{"formula": "PbBiO(AsO4)", "sg": "No. 12", "case": "neutral point defect V_O", "xc": "r2SCAN", "change of the net moment by a vacancy [μB]": 0.00}
{"formula": "bismuth triazide", "sg": "No. 2", "case": "neutral point defect V_N", "xc": "r2SCAN", "change of the net moment by a vacancy [μB]": 1}
{"formula": "magnesium indium selenide", "sg": "No. 166", "case": "neutral point defect V_Se", "xc": "r2SCAN+rVV10", "change of the net moment by a vacancy [μB]": 0.00}
{"formula": "HfSnO4", "sg": "No. 13", "case": "neutral point defect V_O", "xc": "r2SCAN", "change of the net moment by a vacancy [μB]": 0.00}
{"formula": "K4HfSe4", "sg": "No. 137", "case": "neutral point defect V_Se", "xc": "r2SCAN+rVV10", "change of the net moment by a vacancy [μB]": 0.00}
{"formula": "SnGeO4", "sg": "No. 14", "case": "neutral point defect V_O", "xc": "r2SCAN", "change of the net moment by a vacancy [μB]": 0.00}
{"formula": "LaHfPt", "sg": "No. 139", "case": "neutral point defect V_La", "xc": "r2SCAN", "change of the net moment by a vacancy [μB]": 0.00}
{"formula": "AgCuZnSnTe4", "sg": "I-4", "case": "neutral Zn vacancy", "xc": "r2SCAN", "change of the net moment by a vacancy [μB]": 0.00}
{"formula": "Ce3Ta2N6", "sg": "I4/mmm", "case": "neutral N vacancy", "xc": "r2SCAN", "change of the net moment by a vacancy [μB]": -0.35}
{"formula": "arsenopyrite-type RuAsS", "case": "neutral point defect V_S", "xc": "r2SCAN", "change of the net moment by a vacancy [μB]": 0.00}
{"formula": "Cd5SeS4", "sg": "No. 36", "case": "neutral point defect V_Se", "xc": "r2SCAN+rVV10", "change of the net moment by a vacancy [μB]": 0.00}
{"formula": "Nb6FeRh", "sg": "No. 200", "case": "neutral point defect V_Fe", "xc": "r2SCAN+rVV10", "change of the net moment by a vacancy [μB]": 1.58}
{"formula": "CaV4O10", "sg": "No. 2", "case": "neutral point defect v_V", "xc": "r2SCAN+U", "change of the net moment by a vacancy [μB]": -5}
{"formula": "BaAg3Al5", "sg": "No. 63", "case": "neutral point defect V_Al", "xc": "r2SCAN", "change of the net moment by a vacancy [μB]": 0.00}
{"formula": "La3Pd3Al", "sg": "No. 63", "case": "neutral point defect V_Pd", "xc": "r2SCAN", "change of the net moment by a vacancy [μB]": 0.00}
{"formula": "YBi2Cu2O4Se2", "sg": "No. 139", "case": "neutral point defect V_Se", "xc": "r2SCAN+rVV10", "change of the net moment by a vacancy [μB]": 0.00}